Within r2SCAN, an O atom (neighbours Zn at 1.94 Å (which has 4 O), Zn at 1.97 Å (4 O), Zn at 2.04 Å (4 O), In at 2.08 Å (5 O); 2.96 Å from the defect) at an O vacancy holding one H (charge +1; as H on metal; the missing O was bonded to 3 In; nearest metals In at 2.1 Å, In at 2.1 Å, In at 2.2 Å, Zn at 2.9 Å and Ga at 3.4 Å) in InGaZnO4 quenched into the amorphous state at 3 K ps⁻¹ (remark: not checked against measurements; a learned potential made the glass; without the cell's charged background, about 0.2 eV higher per unit of positive charge; with the core hole its sign may differ) is found to have an initial-state O 1s core-level shift (CLS) from the mean O binding energy in the defect-free film of 0.11 eV and an initial-state chemical shift of the O 1s XPS binding energy from the same atom's defect-free value of 0.44 eV.